Relaxed structures from a DFT study of gaseous YH(NMe2)2; name: bis(dimethylamido)hydridoyttrium

They can include metastable forms and fragments. An ion may have rearranged or come apart. Learned potentials proposed many of the starting structures.

The neutral form of YH(NMe2)2 (4 C, 13 H, 2 N and 1 Y atoms, singlet), relaxed in ωB97X-D3(BJ):
20
pbc="F F F"
Y -0.596 0.836 0.424
H -1.674 2.377 1.209
C -0.084 2.263 -2.19
N 0.214 1.002 -1.538
C 1.007 0.122 -2.366
H 0.829 2.836 -2.449
H -0.691 2.912 -1.525
H -0.665 2.133 -3.126
H 1.212 -0.826 -1.838
H 1.986 0.567 -2.637
H 0.496 -0.135 -3.317
C 0.428 -2.165 1.33
N -0.274 -0.926 1.575
C -0.885 -0.881 2.89
H 0.88 -2.161 0.322
H -0.242 -3.047 1.387
H 1.248 -2.336 2.057
H -1.638 -1.682 3.038
H -1.41 0.084 3.044
H -0.143 -0.975 3.709

The cation of YH(NMe2)2 (4 C, 13 H, 2 N and 1 Y atoms, charge +1, doublet), relaxed in ωB97X-D3(BJ):
20
pbc="F F F"
Y -1.672 -0.034 -0.017
H -2.503 1.587 0.701
C -0.052 2.223 -1.776
N -0.088 0.796 -1.575
C 0.977 0.06 -2.203
H 0.941 2.626 -1.507
H -0.829 2.726 -1.181
H -0.21 2.449 -2.848
H 0.831 -1.024 -2.097
H 1.937 0.334 -1.725
H 1.062 0.327 -3.272
C 0.5 -2.179 1.231
N -0.454 -1.086 1.253
C -0.634 -0.479 2.567
H 0.582 -2.599 0.214
H 0.195 -2.998 1.907
H 1.506 -1.846 1.543
H -1.024 -1.198 3.31
H -1.369 0.358 2.516
H 0.302 -0.043 2.96

The anion of YH(NMe2)2 (4 C, 13 H, 2 N and 1 Y atoms, charge -1, doublet), relaxed in ωB97X-D3(BJ):
20
pbc="F F F"
Y 1.347 -0.8 -0.136
H 2.108 -1.141 -2.034
C -1.264 -2.482 -0.993
N -0.636 -1.682 0.025
C -1.498 -1.458 1.155
H -2.195 -2.016 -1.395
H -0.581 -2.625 -1.85
H -1.552 -3.496 -0.63
H -0.985 -0.849 1.922
H -2.436 -0.918 0.884
H -1.81 -2.403 1.656
C 2.216 2.179 -0.12
N 1.066 1.341 0.111
C -0.107 2.11 0.426
H 2.069 2.893 -0.964
H 3.103 1.567 -0.376
H 2.497 2.788 0.77
H 0.012 2.718 1.354
H -0.38 2.827 -0.383
H -0.975 1.447 0.578

The neutral form of Y(NMe2)2 (4 C, 12 H, 2 N and 1 Y atoms, doublet), relaxed in ωB97X-D3(BJ):
19
pbc="F F F"
Y -0.509 0.748 0.979
C 1.052 2.992 -0.292
N 0.773 1.582 -0.482
C 1.444 1.038 -1.641
H 0.723 3.612 -1.151
H 0.52 3.38 0.601
H 2.131 3.195 -0.131
H 1.208 -0.034 -1.754
H 2.547 1.128 -1.567
H 1.138 1.545 -2.579
C -1.83 -1.808 1.876
N -0.962 -1.313 0.826
C -0.582 -2.347 -0.109
H -1.35 -2.597 2.49
H -2.78 -2.224 1.485
H -2.107 -0.99 2.574
H -1.46 -2.796 -0.617
H 0.076 -1.935 -0.892
H -0.032 -3.175 0.383

The cation of Y(NMe2)2 (4 C, 12 H, 2 N and 1 Y atoms, charge +1, singlet), relaxed in ωB97X-D3(BJ):
19
pbc="F F F"
Y -0.481 0.712 0.943
C 0.941 2.905 -0.229
N 0.762 1.482 -0.492
C 1.49 1.017 -1.663
H 0.575 3.539 -1.057
H 0.367 3.22 0.677
H 1.995 3.171 -0.03
H 1.319 -0.06 -1.814
H 2.577 1.177 -1.552
H 1.161 1.545 -2.576
C -1.788 -1.675 1.835
N -0.89 -1.288 0.754
C -0.545 -2.389 -0.131
H -1.348 -2.441 2.499
H -2.758 -2.055 1.466
H -2.029 -0.801 2.49
H -1.443 -2.815 -0.612
H 0.132 -2.041 -0.926
H -0.036 -3.201 0.418

The anion of Y(NMe2)2 (4 C, 12 H, 2 N and 1 Y atoms, charge -1, singlet), relaxed in ωB97X-D3(BJ):
19
pbc="F F F"
Y -0.403 0.881 1.396
C 1.685 2.683 -0.247
N 0.704 1.629 -0.317
C 0.542 1.136 -1.66
H 1.413 3.565 -0.871
H 1.795 3.045 0.792
H 2.695 2.354 -0.583
H -0.233 0.349 -1.694
H 1.479 0.693 -2.074
H 0.228 1.931 -2.374
C -0.146 -2.067 0.129
N -0.896 -1.197 0.998
C -2.025 -1.872 1.588
H -0.748 -2.44 -0.732
H 0.242 -2.968 0.656
H 0.73 -1.538 -0.289
H -1.727 -2.75 2.204
H -2.585 -1.188 2.252
H -2.749 -2.245 0.827

The neutral form of YH(NMe2) (2 C, 7 H, 1 N and 1 Y atoms, doublet), relaxed in ωB97X-D3(BJ):
11
pbc="F F F"
Y -1.07 -0.158 2.114
H -2.751 -1.237 2.032
C 1.227 0.811 0.143
N -0.011 0.065 0.3
C -0.436 -0.514 -0.966
H 2.048 0.171 -0.212
H 1.119 1.638 -0.573
H 1.545 1.248 1.099
H -1.371 -1.074 -0.842
H -0.613 0.259 -1.728
H 0.315 -1.21 -1.367

The cation of YH(NMe2) (2 C, 7 H, 1 N and 1 Y atoms, charge +1, singlet), relaxed in ωB97X-D3(BJ):
11
pbc="F F F"
Y -1.663 -0.305 1.5
H -1.158 0.684 3.071
C 0.748 0.617 0.421
N -0.36 -0.222 -0.035
C -0.204 -0.728 -1.389
H 1.694 0.067 0.428
H 0.858 1.512 -0.2
H 0.578 0.969 1.456
H -1.061 -1.35 -1.665
H -0.134 0.094 -2.109
H 0.701 -1.338 -1.478

The anion of YH(NMe2) (2 C, 7 H, 1 N and 1 Y atoms, charge -1, singlet), relaxed in ωB97X-D3(BJ):
11
pbc="F F F"
Y -0.974 -0.717 2.124
H -2.343 -2.208 1.643
C 1.011 1.053 0.27
N -0.012 0.033 0.326
C -0.327 -0.443 -1.003
H 1.95 0.677 -0.176
H 0.697 1.928 -0.327
H 1.252 1.416 1.276
H -1.104 -1.217 -0.963
H -0.701 0.364 -1.66
H 0.551 -0.885 -1.509
